DFT results

WC run on CrP (I41md) finished: DOS within ~0.2 eV of EF = 0.992 states/eV per atom, Fermi velocity averaged over the Fermi surface = 2.222 10⁵ m/s
HSE run on AlNdSi₂ (P3̄m1, trigonal), +0.8% (0001) biaxial strain finished: DOS within ~0.2 eV of EF = 0.281 states/eV per atom, near-EF spin polarization = 3.79 %, maximum site-projected spin moment = 3.050 Bohr magnetons, E(ε) − E(0) = 1.269 meV per atom, mean in-plane normal stress in the tension-positive convention = 1.256 GPa
HSE12s run on Cu₅Co (P2/m, monoclinic) finished: DOS within ~0.2 eV of EF = 0.231 states/eV per atom, near-EF spin polarization = -6.89 %, maximum site-projected spin moment = 2.021 Bohr magnetons
r2SCAN+SOC run on Hg7Al (Fm-3m) finished: DOS within ~0.2 eV of EF = 0.294 states/eV per atom
r²SCAN run on RuHfTa₆ (I4/mmm, tetragonal) finished: DOS within ~0.2 eV of EF = 0.915 states/eV per atom
SCAN run on PtPdGe (P6₃mc, hexagonal) finished: DOS within ~0.2 eV of EF = 0.330 states/eV per atom
vdW-DF2 run on fluorite-type tin dioxide finished: DOS within ~0.2 eV of EF = 0.280 states/eV per atom, Fermi velocity averaged over the Fermi surface = 1.543 10⁵ m/s, modulus of rigidity (Hill average) = 45.09 GPa, Young's modulus (Voigt–Reuss–Hill average) = 123.5 GPa, elastic stiffness c11 = 406.1 GPa, elastic stiffness c12 = 34.52 GPa; vs experimental value: SnO2 (P42/mnm): shear modulus 101.7 GPa, Young's modulus 263 GPa (298 K)
r²SCAN run on Ni₃Pd₂PtFe₄ (P4mm, tetragonal) finished: DOS within ~0.2 eV of EF = 0.755 states/eV per atom, near-EF spin polarization = -58.58 %, modulus of rigidity (Hill average) = 68.68 GPa, Young's modulus (Voigt–Reuss–Hill average) = 184.3 GPa, elastic stiffness c11 = 313.2 GPa, elastic stiffness c12 = 91.83 GPa